Ba2SrTi3O9 [Cmm2]
functional: DD-r2SCANH with spin-orbit coupling
DD-r²SCANH Eg(min. direct) − Eg(fundamental): 0.30 eV

Ga4AsP3 [P-43m], (311)-oriented surface
functional: r²SCAN
specific surface energy: 1.07 J/m^2

AlWO4 [C2/m]
functional: r2SCAN+U
density ρ: 7.67 g cm⁻³
formation energy with respect to competing phases: -18 meV atom⁻¹
expt.: density = 7.69 g/cm³ (single crystal)

LaAg4Ga2 [Cmmm], (131)-oriented surface
functional: r²SCAN
work function Φ: 3.99 eV